Computed values

(100) LiBiSeTe surface (#31), t_film = 8.9 Å by LDA (remark: doubtful: it includes the strain energy of another functional's geometry) → specific surface energy 0.4 J m-2
(11-20) ordered Cs3OI0.5Cl0.5 surface (#187), t_film = 16.2 Å by SCAN (remark: doubtful: it includes the strain energy of another functional's geometry) → specific surface energy 0.1 J m-2